At the PBE level, NiAu [R-3m] shows a net magnetic moment of 0.18 μB per atom.

At the r2SCAN level, Co2NiCu [R3m] shows a net magnetic moment of 1.04 μB per atom.

At the optB88-vdW level, CaCo2Si4O12 [C2] shows a net magnetic moment of 0.42 μB per atom.

At the r2SCAN level, TiCo [Pm-3m] (remark: doubtful) shows a net magnetic moment of 0.44 μB per atom.

According to PBEsol, BaSrFeBiO6 [F-43m] (at 4 GPa) (remark: not the ground state) has a net magnetic moment of 0.29 μB per atom.

At the LDA (VWN) level, Pb2FeNbO6 [P4/mmm] shows a net magnetic moment of 0.32 μB per atom.

According to PBE, MgCoTe4 [P2_1/c] has a net magnetic moment of 0.16 μB per atom.

At the AM05 level, Mn2P (dimanganese phosphide) [P-62m] shows a net magnetic moment of 1.15 μB per atom.

At the PBE+U level, RbK3V2F12 [P-4m2] shows a net magnetic moment of 0.11 μB per atom.

According to PBEsol, a nanosheet of VS2 (vanadium(IV) sulfide) (remark: doubtful) has a net magnetic moment of 0.10 μB per atom.

According to RPBE, Co2RuSi [Fm-3m] has a net magnetic moment of 1.01 μB per atom.

According to PBEsol, a nanosheet of CrNbTe4 has a net magnetic moment of 0.40 μB per atom.

According to LDA, Sr2MnFeO6 [P4/mmm] has a net magnetic moment of 0.64 μB per atom.

At the PBEsol level, a nanosheet of VSSe shows a net magnetic moment of 0.28 μB per atom.

According to vdW-DF-C09, FeMoPBi [Pm] has a net magnetic moment of 0.24 μB per atom.

At the PBE+U level, Li2VO3 [Cc] (spins alternating (100) planes) shows a net magnetic moment of 0.00 μB per atom.